DFT results

monoclinic HfO₂(001)/amorphous SiO₂ stack, O atom (bonded to 3 Hf at 2.02 to 2.07 Å; 2.3 Å from the defect's centre; 6.0 Å into the monoclinic HfO2 from the interface) at interstitial H (charge -1; 4.5 Å into the monoclinic HfO2 from the interface) in a stack | HSE06 hybrid DFT (remark: one small model of the interface) | IAO atomic charge of oxygen in the electronic ground state: -0.71 e